## a Ge dangling bond (backed by two Ge and one Si) near the interface of SiO2 on relaxed Si0.25Ge0.75(001), 0.5 Å into the Si0.25Ge0.75 from interface 2
HSE06 results
remark: one site in one model; one charge is only metastable; this method failed its lab check on Si and SiC
trap energy ET − EV for the +1/0 transition, with respect to the Si0.25Ge0.75 valence band: -0.40 eV
energy from the +1/0 defect transition level up to the Si0.25Ge0.75 CBM: 1.23 eV
defect level (+1/0) above EV of a-SiO2: 3.98 eV
E_CBM(a-SiO2) − ε(+1/0): 3.49 eV